Simulation summary

| Crystal | Space group | Case | Functional | Remark | Computed largest energy gap near the Fermi level [eV] |
|---|---|---|---|---|---|
| La3Mn2O14Sb3 | R-3m, no. 166 | Fe-for-Mn substitution (8-fold site), 1 in 4 | hybrid DFT (HSE06) | doubtful | 1.215 |